Compound & Symmetry & System & Theory & Result \\
\hline
Au10Zn2Bi & Fmmm & - & r2SCAN & product of resistivity and electron mean free path along the least favourable axis 18.7 ×10⁻¹⁶ Ω m² \\
Al$_{4}$GaCu$_{3}$Y$_{2}$ & P$\bar{4}$m2 & - & r2SCAN & G 48.6 GPa; modulus of elasticity 125 GPa; Poisson's ratio ν 0.29; density 5.20 g/cm3; bulk modulus under hydrostatic loading 97.4 GPa; A^U 0.29 \\
Zr5PdBi3 & P63/mcm & - & r2SCAN & D(E$_{F}$) with spin-orbit interaction 0.63 per eV per atom \\
IrZrSc$_{2}$ & Cmcm & 193Ir Mössbauer resonance & r2SCAN & iridium isomer shift referenced to metallic iridium 2.64 mm/s \\